Calculations on Ti8FeCo3In4 (P1) (at a pressure of 12 GPa) with r2SCAN+rVV10 yield a mean atomic volume of 15.1 Å³ per atom.

Calculations on LuCoC2 (P4/nmm) with DFT (PBEsol) yield a formation enthalpy of -0.38 eV/atom.

Calculations on Zr2PdAg3Al2 (P3m1) with HSEsol yield an electronic density of states near the Fermi level (within about 0.2 eV) of 0.332 states/eV per atom.

With PET-OMat-S (machine-learned potential), we obtain for PdPb3 (Pmmn) a lowest q = 0 optical phonon frequency ν_opt (minus sign if imaginary) of -27.28 cm^-1.

With r2SCAN meta-GGA, we obtain for W2MoSi2 (P4/mbm) a formation enthalpy of -0.06 eV/atom.

With MS-B86bl, we obtain for rhombohedral La2MnNiO6 (R-3) a largest atomic spin magnetic moment of 2.918 Bohr magnetons. In the lab, La2MnNiO6 (double perovskite) shows an ordered moment of 3 μB (ceramic, for Mn, neutron diffraction).

Calculations on Pd5CuIn4 (P4/mmm) with PET-OMat-S (machine-learned potential) yield a mean atomic volume of 17.1 Å³ per atom.

With HSE06 hybrid DFT, we obtain for Cu2CdSnTe4 (I-42m) (+2.4% biaxial strain in the (110) plane) a calculated electronic band gap of 0.41 eV.

With r2SCAN meta-GGA, we obtain for Ag2HgPbSe4 (Pmn2_1) a mean atomic volume of 29.0 Å³ per atom.

Calculations on Na2BeGeP2 (P3m1) (on the lattice of Na2BeGeAs2) with AK13 yield a calculated Eg^dir of 2.215 eV.

Calculations on Ca2Si3O8 (C2/m) (-0.5% biaxial strain in the (001) plane) with HSE06 hybrid DFT yield a maximum distance from Ca to its first-shell neighbors of 2.447 Å and an out-of-plane strain ε⊥ for the (001) orientation of 0.396 %.

Calculations on Gd3In5O12 (Ia-3d) with r2SCAN meta-GGA yield a lowest q = 0 optical phonon frequency ν_opt (minus sign if imaginary) of 62.72 cm^-1.

Calculations on CsICl6 (R-3) (ε_biax = -4.5% in the (0001) plane) with HSE06+BSE yield a median energy of optical transitions of 7.431 eV.

Calculations on Mn4Fe3Ni (P-4m2) with OFR2 (remark: doubtful) yield a net magnetic moment μ of 0.30 Bohr magnetons per atom.

With r2SCAN meta-GGA, we obtain for CrRu3 (Pmmn) an electronic density of states near the Fermi level (within about 0.2 eV) of 0.969 states/eV per atom, a G_Hill of 170.2 GPa, a Young's modulus (Voigt–Reuss–Hill average) of 433.5 GPa, a νH of 0.274, a longitudinal sound velocity vl (polycrystalline) of 6.947 km/s and a transverse elastic wave velocity in the polycrystal of 3.878 km/s.

Calculations on C7H4I2Se (P2_1/m) (at the lattice parameters of C7H4Br2Se) with r2SCAN+D3(BJ) (remark: doubtful) yield a harmonic average of the effective mass of holes over crystal directions of 1.188 m₀.